[DFT-PBEsol] HfWO5 (space group Pm), neutral O vacancy defect (site 5 of 10), 28-atom supercell (remark: doubtful: the moment doesn't fit the electron count, so bands are partly filled on this k-mesh): total spin magnetic moment of the cell = 1.486 μ_B, largest single-site spin moment (m_max) = 0.623 μ_B
[vdW-DF2] Ba2Ca7 (space group P-31m): enthalpy of formation = 0.0 eV atom⁻¹
[TASK] RbHg2InTe4 (space group I222), neutral In interstitial, 32-atom cell: calculated maximum bandgap in the neighbourhood of the Fermi energy = 0.794 eV, calculated gap between the highest occupied and lowest unoccupied levels = 0.000 eV
[DFT-PBEsol] ScTiNi (space group Pnma), (001) surface, 7.3 Å film: near-Fermi-level density of states (DOS, window half-width ≈ 0.2 eV) = 1.377 states/eV per atom
[LDA+U] CaZrV2O8 (space group I-4m2): calculated VBM–CBM gap = 2.7 eV
[DFT-HSE06] YPt2Zn (space group P4/mmm), neutral Zn on the Y site, 32-atom cell, μ_i = μ_i(pure element) (remark: doubtful: it includes the strain energy of another functional's geometry): formation energy = 2.1 eV
[DFT (LDA)] MgIrO4 (space group P21/c), (001) surface, slab thickness = 5.0 Å: near-Fermi-level density of states (DOS, window half-width ≈ 0.2 eV) = 0.893 states/eV per atom
[DFT-HSE06] Mn2NiAl3 (space group P4/mmm), (110) surface, slab thickness = 3.9 Å (remark: doubtful: it includes the strain energy of another functional's geometry): γ_surf = 1.3 J/m^2
[HISS] MgCu2SnSe4 (space group P-42m) (remark: doubtful: the average over energy may be far from the value at the Fermi level itself, and can even change the other way): near-Fermi-level density of states (DOS, window half-width ≈ 0.4 eV) = 0.002 states/eV per atom
[MACE-MPA-0 (machine-learned potential)] MoNbSe4 (space group Pmma) (remark: doubtful: it includes the strain energy of another functional's geometry): enthalpy of formation = -0.7 eV atom⁻¹
[DFT-HSE06] YPd2Sn (space group P63/mmc): near-Fermi-level density of states (DOS, window half-width ≈ 0.2 eV) = 0.389 states/eV per atom
[WC] MgZr2Rh (space group P4mm), (110) surface, slab thickness = 6.8 Å (remark: doubtful: it includes the strain energy of another functional's geometry): γ_surf = 1.8 J/m^2
[DFT-PBEsol] alpha-lithium metaaluminate (space group R-3m): calculated VBM–CBM gap = 6.4 eV
[r²SCAN+rVV10+SOC] Zr2V3Mn (space group R-3m): near-Fermi-level density of states (DOS, window half-width ≈ 0.4 eV) = 1.020 states/eV per atom
[DFT-PBEsol] Ti5Te4 (space group I4/m), neutral Ti vacancy defect (12-fold site), in the titanium-rich limit, using a cell of 27 atoms: formation energy = 2.1 eV
[vdW-DF-C09] Hf2ZrFe9 (space group R-3m): near-Fermi-level density of states (DOS, window half-width ≈ 0.4 eV) = 1.084 states/eV per atom, near-E_F spin polarization = -10.22 %, largest single-site spin moment (m_max) = 1.675 μ_B